When hexagonal InGaO3 (space group P6_1, hexagonal) (-2% strain applied along the [0001] axis) is calculated with DFT (PBEsol) (remark: doubtful), the hole effective mass (harmonic mean over directions) is 6.468 m₀.
When tetragonal Na3MnO4 (space group I-42m, tetragonal) is calculated with TM, the electron effective mass m* is 1.99 m₀.